Simulation summary

crystal  system  functional  remark  result
neutral Cl atom interacting with a neutral Ir atom in vacuum  zero of energy at infinitely separated atoms, lowest electronic state obtained  scalar-relativistic r2SCAN  not checked against measurements  interaction energy (0.7 Å apart) 585.0 eV; interaction energy (0.8 Å apart) 352.8 eV; interaction energy (0.9 Å apart) 213.6 eV
neutral F atom interacting with a neutral Sc atom in vacuum  zero of energy at infinitely separated atoms, lowest electronic state obtained  scalar-relativistic LDA  not checked against measurements  interaction energy (0.9 Å apart) 44.97 eV; interaction energy (1 Å apart) 25.83 eV; interaction energy (1.1 Å apart) 13.34 eV; interaction energy (1.2 Å apart) 4.965 eV; interaction energy (1.3 Å apart) -0.559 eV; interaction energy (1.4 Å apart) -4.021 eV
neutral F atom interacting with a neutral La atom in vacuum  zero of energy at infinitely separated atoms, lowest electronic state obtained  scalar-relativistic r2SCAN  not checked against measurements; r2SCAN's free La atom has a configuration that isn't the lowest in CCSD(T)  interaction energy (1.4 Å apart) 3.513 eV; interaction energy (1.5 Å apart) -0.673 eV; interaction energy (1.6 Å apart) -3.388 eV
neutral Ne atom interacting with a neutral Rb atom in vacuum  zero of energy at infinitely separated atoms, lowest electronic state obtained  scalar-relativistic MP2  not checked against measurements  interaction energy (1.8 Å apart) 3.851 eV; interaction energy (2 Å apart) 1.794 eV; interaction energy (2.2 Å apart) 0.843 eV; interaction energy (2.4 Å apart) 0.413 eV; interaction energy (2.6 Å apart) 0.219 eV; interaction energy (2.8 Å apart) 0.131 eV
an isolated pair of neutral Mg and Ar atoms  lowest electronic state found, relative to the separate atoms  scalar-relativistic PBE0  not checked against measurements  interaction energy (0.125 Å apart) 10895.1 eV; interaction energy (0.15 Å apart) 7983.1 eV; interaction energy (0.2 Å apart) 4638.7 eV; interaction energy (0.25 Å apart) 2915.9 eV; interaction energy (0.3 Å apart) 1964.5 eV; interaction energy (0.35 Å apart) 1405.7 eV
neutral He atom interacting with a neutral Mo atom in vacuum  zero of energy at infinitely separated atoms, lowest electronic state obtained  scalar-relativistic CCSD(T)  not checked against measurements  interaction energy (0.3 Å apart) 763.5 eV; interaction energy (0.35 Å apart) 545.1 eV; interaction energy (0.4 Å apart) 394.0 eV; interaction energy (0.45 Å apart) 287.8 eV; interaction energy (0.5 Å apart) 212.8 eV; interaction energy (0.6 Å apart) 121.5 eV
neutral In atom interacting with a neutral Hg atom in vacuum  zero of energy at infinitely separated atoms, lowest electronic state obtained  scalar-relativistic Hartree-Fock  not checked against measurements  interaction energy (1.5 Å apart) 41.84 eV; interaction energy (1.6 Å apart) 27.97 eV; interaction energy (1.8 Å apart) 12.73 eV; interaction energy (2 Å apart) 5.873 eV; interaction energy (2.2 Å apart) 2.769 eV; interaction energy (2.4 Å apart) 1.335 eV
an isolated pair of neutral Cu and Cs atoms  lowest electronic state found, relative to the separate atoms  scalar-relativistic CCSD(T)  not checked against measurements  interaction energy (0.3 Å apart) 9566.5 eV; interaction energy (0.9 Å apart) 268.3 eV; interaction energy (1 Å apart) 163.9 eV; interaction energy (1.1 Å apart) 102.5 eV; interaction energy (1.2 Å apart) 65.58 eV; interaction energy (1.3 Å apart) 42.54 eV
an isolated pair of neutral Cl and Zr atoms  lowest electronic state found, relative to the separate atoms  scalar-relativistic ωB97M-V  not checked against measurements  interaction energy (2 Å apart) -3.720 eV
neutral Si atom interacting with a neutral Xe atom in vacuum  zero of energy at infinitely separated atoms, lowest electronic state obtained  scalar-relativistic CCSD(T)  not checked against measurements  interaction energy (0.45 Å apart) 1882.3 eV; interaction energy (0.5 Å apart) 1409.1 eV; interaction energy (0.6 Å apart) 847.2 eV; interaction energy (0.7 Å apart) 519.0 eV; interaction energy (0.8 Å apart) 325.5 eV; interaction energy (0.9 Å apart) 214.0 eV
an isolated pair of neutral As and Sn atoms  lowest electronic state found, relative to the separate atoms  scalar-relativistic CCSD(T)  not checked against measurements  interaction energy (0.8 Å apart) 493.0 eV; interaction energy (0.9 Å apart) 300.0 eV; interaction energy (1 Å apart) 184.1 eV; interaction energy (1.1 Å apart) 115.2 eV; interaction energy (1.2 Å apart) 73.47 eV; interaction energy (1.3 Å apart) 47.33 eV
neutral H atom interacting with a neutral Ni atom in vacuum  zero of energy at infinitely separated atoms, lowest electronic state obtained  scalar-relativistic LDA  not checked against measurements  interaction energy (0.25 Å apart) 396.0 eV; interaction energy (0.3 Å apart) 255.2 eV; interaction energy (0.35 Å apart) 169.2 eV; interaction energy (0.4 Å apart) 115.2 eV; interaction energy (0.45 Å apart) 80.21 eV; interaction energy (0.5 Å apart) 56.88 eV
homonuclear pair of neutral helium atoms in isolation  zero of energy at infinitely separated atoms, lowest electronic state obtained  scalar-relativistic PBE0  the same calculation in r2SCAN missed its lab check on noble gases' repulsion below 80 eV  interaction energy (0.6 Å apart) 18.50 eV; interaction energy (0.7 Å apart) 12.68 eV; interaction energy (0.8 Å apart) 8.639 eV; interaction energy (0.9 Å apart) 5.842 eV; interaction energy (1 Å apart) 3.923 eV; interaction energy (1.1 Å apart) 2.617 eV
neutral Ne atom interacting with a neutral Fe atom in vacuum  zero of energy at infinitely separated atoms, lowest electronic state obtained  scalar-relativistic ωB97M-V  not checked against measurements  interaction energy (0.45 Å apart) 720.6 eV; interaction energy (0.5 Å apart) 515.3 eV; interaction energy (0.6 Å apart) 283.4 eV; interaction energy (0.7 Å apart) 170.3 eV; interaction energy (0.8 Å apart) 108.3 eV; interaction energy (0.9 Å apart) 69.67 eV
neutral Mo atom interacting with a neutral Os atom in vacuum  zero of energy at infinitely separated atoms, lowest electronic state obtained  scalar-relativistic LDA  not checked against measurements  interaction energy (0.35 Å apart) 10635.0 eV; interaction energy (0.4 Å apart) 7288.5 eV; interaction energy (0.45 Å apart) 5081.8 eV; interaction energy (0.5 Å apart) 3583.7 eV; interaction energy (0.6 Å apart) 1914.2 eV; interaction energy (0.7 Å apart) 1095.5 eV
neutral Ga atom interacting with a neutral Xe atom in vacuum  zero of energy at infinitely separated atoms, lowest electronic state obtained  scalar-relativistic PBE0  not checked against measurements  interaction energy (0.3 Å apart) 9953.8 eV; interaction energy (0.35 Å apart) 6724.0 eV; interaction energy (0.4 Å apart) 4730.6 eV; interaction energy (0.45 Å apart) 3328.5 eV; interaction energy (0.5 Å apart) 2395.6 eV; interaction energy (0.6 Å apart) 1342.0 eV
an isolated pair of neutral Ge and W atoms  lowest electronic state found, relative to the separate atoms  scalar-relativistic Hartree-Fock  not checked against measurements; lacks spin-orbit coupling, which matters here  interaction energy (1 Å apart) 183.4 eV; interaction energy (1.1 Å apart) 117.7 eV; interaction energy (1.2 Å apart) 76.90 eV; interaction energy (1.3 Å apart) 50.12 eV; interaction energy (1.4 Å apart) 32.62 eV; interaction energy (1.5 Å apart) 21.26 eV
neutral H atom interacting with a neutral Ag atom in vacuum  zero of energy at infinitely separated atoms, lowest electronic state obtained  scalar-relativistic PBE0  not checked against measurements  interaction energy (0.05 Å apart) 8839.0 eV; interaction energy (0.07 Å apart) 5520.9 eV; interaction energy (0.1 Å apart) 3212.8 eV; interaction energy (0.125 Å apart) 2219.0 eV; interaction energy (0.15 Å apart) 1610.0 eV; interaction energy (0.2 Å apart) 947.6 eV
neutral N atom interacting with a neutral Pb atom in vacuum  zero of energy at infinitely separated atoms, lowest electronic state obtained  scalar-relativistic CCSD(T)  not checked against measurements  interaction energy (0.3 Å apart) 3671.0 eV; interaction energy (0.35 Å apart) 2479.3 eV; interaction energy (0.4 Å apart) 1740.2 eV; interaction energy (0.45 Å apart) 1258.2 eV; interaction energy (0.5 Å apart) 927.0 eV; interaction energy (0.6 Å apart) 520.0 eV
an isolated pair of neutral As and Rb atoms  lowest electronic state found, relative to the separate atoms  scalar-relativistic LDA  not checked against measurements  interaction energy (0.7 Å apart) 607.2 eV; interaction energy (0.8 Å apart) 363.3 eV; interaction energy (0.9 Å apart) 230.4 eV; interaction energy (1 Å apart) 151.5 eV; interaction energy (1.1 Å apart) 101.0 eV; interaction energy (1.2 Å apart) 67.50 eV
neutral P atom interacting with a neutral Pt atom in vacuum  zero of energy at infinitely separated atoms, lowest electronic state obtained  scalar-relativistic ωB97M-V  not checked against measurements; lacks spin-orbit coupling, which matters here  interaction energy (1 Å apart) 123.9 eV; interaction energy (1.1 Å apart) 75.63 eV; interaction energy (1.2 Å apart) 45.48 eV; interaction energy (1.3 Å apart) 26.44 eV; interaction energy (1.4 Å apart) 14.38 eV; interaction energy (1.5 Å apart) 6.726 eV
neutral As atom interacting with a neutral Tl atom in vacuum  zero of energy at infinitely separated atoms, lowest electronic state obtained  scalar-relativistic Hartree-Fock  not checked against measurements; lacks spin-orbit coupling, which matters here  interaction energy (1.8 Å apart) 7.861 eV; interaction energy (2 Å apart) 3.246 eV; interaction energy (2.2 Å apart) 1.125 eV; interaction energy (2.4 Å apart) 0.138 eV
an isolated pair of neutral Fe and Ni atoms  lowest electronic state found, relative to the separate atoms  scalar-relativistic Hartree-Fock  not checked against measurements  interaction energy (0.6 Å apart) 594.4 eV; interaction energy (0.7 Å apart) 329.5 eV; interaction energy (0.8 Å apart) 194.0 eV; interaction energy (0.9 Å apart) 118.9 eV; interaction energy (1 Å apart) 75.36 eV; interaction energy (1.1 Å apart) 49.62 eV
neutral He atom interacting with a neutral Ca atom in vacuum  zero of energy at infinitely separated atoms, lowest electronic state obtained  scalar-relativistic LDA  not checked against measurements  interaction energy (0.25 Å apart) 678.9 eV; interaction energy (0.3 Å apart) 470.4 eV; interaction energy (0.35 Å apart) 333.2 eV; interaction energy (0.4 Å apart) 240.6 eV; interaction energy (0.45 Å apart) 177.2 eV; interaction energy (0.5 Å apart) 133.3 eV